Computed values

We ran HSE06 on TaI₂Br₃ (space group Pmmn) and found that its calculated bandgap energy is 2.7 eV.
We ran HSE06 on NaH₄BO₄ (space group I4₁/a) and found that its calculated bandgap energy is 7.3 eV.
When CsH2AsO4 (space group P21) is calculated with r²SCAN, the calculated bandgap energy is 4.8 eV.
We ran r²SCAN on CeAsSe (space group P4/nmm) and found that its calculated bandgap energy is 0.0 eV.
We ran r2SCAN+U on FeCrF₆ (space group Fm3̄m) and found that its calculated bandgap energy is 2.4 eV.
We ran r²SCAN on YGeSi (space group Cmcm) and found that its calculated bandgap energy is 0.0 eV.
We ran r2SCANh on cubic perovskite RbTaO₃ and found that its calculated bandgap energy is 3.3 eV.
We ran HSE06 on Sn2OF5 (space group C2/m) and found that its calculated bandgap energy is 3.3 eV.